With hybrid DFT (HSE06), we obtain for monoclinic Zr3Hf3As3P2N (No. 8) a calculated band gap of 0.00 eV. Calculations on CuAlSTe (Cc) with GW (G0W0@r2SCAN) yield a calculated smallest direct gap of 2.190 eV. Calculations on monoclinic GeSnTeSe (No. 8) with DFT-PBEsol yield a shear modulus (Hill average) of 19.74 GPa, a Young's modulus (Hill average) of 49.36 GPa, a highest zone-centre vibration of the computed cell of 203.0 cm⁻¹, a Poisson's ratio (Hill average) of 0.250, a longitudinal speed of sound in a polycrystal of 3.076 km/s and a transverse speed of sound in a polycrystal of 1.776 km/s. Calculations on rhombohedral YNaSeTe (No. 160) (lattice fixed to that of NaBiSeTe) with rSCAN yield a calculated smallest direct gap of 2.679 eV. With hybrid DFT (HSE06), we obtain for cubic AuSrBaP (No. 216) a formation energy of -0.92 eV per atom. Calculations on monoclinic Al3VNb2 (No. 12) with DFT-PBEsol yield a transverse speed of sound in a polycrystal of 3.515 km/s and an elastic Debye temperature of 468.2 K. Calculations on Mg3TiPd4 (P4/mmm) with HSEsol yield a calculated band gap of 0.00 eV. Calculations on tetragonal V5TiSb2 (No. 115) with MACE-MPA-0 (machine-learned potential) yield a shear modulus (Hill average) of 65.28 GPa, a Young's modulus (Hill average) of 171.5 GPa, an elastic constant C11 of 289.2 GPa, an elastic constant C12 of 100.6 GPa, an elastic constant C13 of 90.06 GPa and an elastic constant C33 of 245.7 GPa. Calculations on trigonal Ni4PdCo (No. 156) with r2SCAN+rVV10 (remark: doubtful: it includes the strain energy of another functional's geometry) yield a formation energy of 0.06 eV per atom. Calculations on InAlPSb (Cm) with DFT-PBEsol yield an elastic Debye temperature of 285.8 K. When ZrSiO4 (body-centred tetragonal, I41/amd) is measured, the band gap is 6.5 eV (approximate). With r2SCAN0, we obtain for ZrSiO4 (F-43m) a calculated band gap of 7.44 eV. With DFT-PBEsol, we obtain for Li6S2Se (I4/mmm) (remark: without LO-TO splitting) a highest zone-center phonon frequency of 479 cm⁻¹.